{"formula": "Sc2InBN4", "sg": "Cmmm, No. 65", "xc": "r2SCAN+rVV10", "computed band gap [eV]": 0.2}
{"formula": "Sc2O2Se", "sg": "I4/mmm, No. 139", "xc": "r²SCAN", "computed smallest direct gap [eV]": 2.545}
{"formula": "GaVO4", "sg": "Cmmm", "xc": "DFT-LDA", "mean electron mass [electron masses]": 0.72}
{"formula": "Mn3SnN", "sg": "R-3m, No. 166", "case": "(0001) plane strained biaxially by +2.4%", "observed": "unstrained Mn3SnN (perovskite, Pm-3m): saturation moment per atom 0.396 μB (ferromagnetic, per Mn atom)", "xc": "DFT-LDA", "net moment [μB per atom]": 0.0}
{"formula": "CrNiSb", "sg": "P-62m, No. 189", "case": "(0001) plane strained biaxially by +1%", "xc": "PET-OMat-S (machine-learned potential)", "energy relative to the unstrained cell [meV/atom]": 1.143, "mean in-plane stress, positive in tension [GPa]": 1.068}
{"formula": "Ni3Cu3Sn2", "sg": "Pm, No. 6", "xc": "r²SCAN", "density of states within about 0.2 eV of the Fermi level [states/eV per atom]": 0.452}
{"formula": "GaAl2As3", "sg": "I-4m2, No. 119", "case": "same cell size and shape as GaAl2P3", "xc": "PET-OMat-S (machine-learned potential)", "bulk modulus [GPa]": 108}
{"formula": "monoclinic indium monoselenide", "sg": "C2/m, No. 12", "case": "(010) plane strained biaxially by +1.5%", "xc": "PBE+D3", "remark": "doubtful: it relaxed to a cell whose proportions differ from the given one's by over 8%", "volume [Å³ per atom]": 29}